First-principles data

V_O defect in the interface region of SiO2 on Si(110) (5.1 Å into the amorphous SiO2 from interface 1, at a site bonded to 2 Si) was studied in r2SCAN (remark: one site in one model; shallow levels aren't counted), where its most stable charge state over the full Si bandgap equals 0.00 e.